Simulation summary

Crystal	Symmetry	Case	Theory	Remark	CQ(⁹¹Zr) [MHz]
monoclinic ZrO2	P21/c	Ni on Zr's site, charge +1, spin 1/2, about C1 symmetry, nucleus: Zr with 7 O at 2.04 to 2.26 Å, 4.23 Å from the atom with the most spin	r2SCAN on HSE06 geometries	not checked against measurements; a lower, rearranged state exists	-29.4
HfZrO4	Pc	Sc on Hf's site next to interstitial H, polar orthorhombic phase, Hf and Zr in alternate (001) planes, charge -1, spin 1/2, about C1 symmetry, nucleus: Zr with 7 O at 2.05 to 2.25 Å, 3.54 Å from the atom with the most spin	DD-PBE0 on HSE06 geometries	not checked against measurements; this charge is never the stable one	-21.1